Calculated properties

At the DFT (r2SCAN) level, Rb2Pd3S4 (Fddd) shows a hydrostatic pressure coefficient of the energy gap of -6.2 meV/GPa, a calculated band gap volume deformation potential of 0.14 eV, a calculated derivative of the smallest direct gap with respect to ln V of 0.36 eV and a K of 22.8 GPa. At the r2SCAN+rVV10 level, AsO2 (Pnma) shows a m*h,a of 2.2 m₀, a mh* (∥ b) of 3.5 m₀ and a hole effective mass along [001] of 13 m₀. According to DFT (r2SCAN), BaZnIn3 (I-4m2) has an average net Bader charge per Ba atom of 1.25 e, an average net Bader charge per Zn atom of -0.22 e and an average net Bader charge per In atom of -0.34 e. At the hybrid DFT (HSE06) level, MgSb2F12 (P-1) shows a calculated smallest direct gap of 7.05 eV, a calculated band gap including spin-orbit coupling of 7.05 eV and a calculated direct gap Eg,dir with spin-orbit coupling included of 7.05 eV.